Calculated properties

According to r2SCAN meta-GGA, monoclinic yttrium niobium indium carbide (Y2Nb4In3C3) (C2/c) has a nearest neighbours (Nb–C) of 2.16 Å, a nearest neighbours (Y–C) of 2.51 Å and a nearest neighbours (In–In) of 2.93 Å. According to r2SCAN meta-GGA, orthorhombic Ba-Au-In compound BaAuIn2 (Cmcm) has a resistivity times mean free path along worst axis of 28.1 ×10⁻¹⁶ Ω m². At the r2SCAN meta-GGA level, orthorhombic Ta-Nb-Au compound Ta5Nb6Au (Immm) shows a volume of 17.9 Å³/atom. According to r2SCAN+rVV10, monoclinic Bi2Y4SbSe (P2/m) has an interband ε2 (3 eV) of 11 and an interband ε2 (5 eV) of 9.7. According to r2SCAN+rVV10, PtPSe4 (C2/m) has a nearest neighbours (P–Se) of 2.48 Å and a nearest neighbours (Pt–Se) of 2.50 Å. At the r2SCAN meta-GGA level, Ti4SnBiN2 (P-6m2) shows an interband ε2 (3 eV) of 12 and an interband ε2 (5 eV) of 9.5. At the r2SCAN meta-GGA level, TiMnAl2 (P4/mmm) shows a magnetisation of 0.56 T and a spin polarisation at Fermi level of -28 %. According to r2SCAN meta-GGA, tetragonal strontium copper zinc silicide (Sr2CuZn4Si3) (P-4m2) has a permittivity at 633 nm (ε1) of 9.9 and a permittivity at 633 nm (ε2) of 16.